Calculated properties

rSCAN run on Bi₂AgS₃Br [P2₁/m] finished: electron effective mass = 0.30 m_e
DFT-r2SCAN run on ordered TiSi₀.₅Ge₀.₅O₄ [Immm] finished: electron effective mass = 0.75 m_e
DFT-r2SCAN run on YScTaNbO8 [P2] (remark: doubtful) finished: electron effective mass = 2.65 m_e
PBE+D3(BJ) run on AuBr [P4₂/ncm] finished: electron effective mass = 0.69 m_e
DFT-PBEsol run on GaBAsN [Cm] finished: electron effective mass = 0.38 m_e
DFT-PBE run on Al₄As₃PO₁₆ [I4̄] finished: electron effective mass = 0.64 m_e
DFT-PBEsol run on AgBP2S6 [C2] finished: electron effective mass = 0.94 m_e
DFT-PBE run on ordered Zn₀.₁₂₅Cd₀.₈₇₅Te [P3m1] finished: electron effective mass = 0.07 m_e
DFT-PBEsol run on MoCrO₆ [Pmc2₁] (remark: doubtful) finished: electron effective mass = 1.45 m_e
DFT-PBE run on ordered Al₀.₅In₀.₅P₀.₅As₀.₂₅Sb₀.₂₅ [Pmm2] finished: electron effective mass = 0.07 m_e
AM05 run on ordered In₀.₂₅Al₀.₂₅Ga₀.₅As₀.₂₅P₀.₂₅Sb₀.₅ [Cm] finished: electron effective mass = 0.04 m_e
DFT-PBEsol run on AlScO₃ [C2/m] finished: electron effective mass = 1.30 m_e
DFT (LDA) run on Al₂ScGaO₆ [R3] finished: electron effective mass = 0.44 m_e
PBE+D3 run on Mg₃H₂Cl₄ [I4/mmm] finished: electron effective mass = 0.39 m_e
DFT-PBE run on ordered Mg₀.₅Cd₀.₂₅Zn₀.₂₅O [Amm2] finished: electron effective mass = 0.26 m_e
DFT-PBEsol run on Ge3SnSi2N8 [Pm] finished: electron effective mass = 0.31 m_e